Computed values

- beta-N4Si3, interstitial zinc atom, BTE-RTA, T = 300 K, q = +2, n_def = 1e20 cm⁻³, carrier-phonon scattering not included: PBEsol (partly with r²SCAN force constants) + T-matrix and Boltzmann transport (remark: the same calculation in r2SCAN missed its lab check on dopants that give free carriers; the defect's scattering is probably a little low; this method makes the pure crystal's conductivity far too high; rough, as an atom is too loosely held to be harmonic) phonon frequency at 50% cumulative lattice thermal conductivity 4.7 THz, phonon MFP Λ at κ_cum/κ_L = 50% 130 nm
- wurtzite GaN [P6_3mc], substitutional silicon on the gallium site, BTE-RTA, T = 300 K, q = +1, n_def = 1e20 cm⁻³, carrier-phonon scattering not included: PBEsol (partly with r²SCAN force constants) + T-matrix and Boltzmann transport (remark: the same calculation in r2SCAN missed its lab check on dopants that give free carriers; the defect's scattering is probably a little low) phonon frequency at 50% cumulative lattice thermal conductivity 2.4 THz, phonon MFP Λ at κ_cum/κ_L = 50% 720 nm
- C [Fd-3m], interstitial Mo, neutral, 1e20 defects/cm³, 300 K, relaxation-time approximation: HSE06 (partly with r²SCAN force constants) + T-matrix and Boltzmann transport (remark: the same calculation in r2SCAN missed its lab check; from a small supercell, whose images affect the defect strongly) phonon frequency at 50% cumulative lattice thermal conductivity 5.5 THz, phonon MFP Λ at κ_cum/κ_L = 50% 310 nm
- β-Ga2O3 [C2/m], oxygen monovacancy (V_O), O site (CN = 3, two octahedral Ga neighbors), charge state 0, defect density 1e20 cm^-3, 300 K, single-mode relaxation time approximation: PBEsol (partly with r²SCAN force constants) + T-matrix and Boltzmann transport (remark: the same calculation in r2SCAN missed its lab check; a lower structure may have been missed; this charge state may not be the stable one) phonon frequency at 50% cumulative lattice thermal conductivity 2.3 THz, phonon MFP Λ at κ_cum/κ_L = 50% 44 nm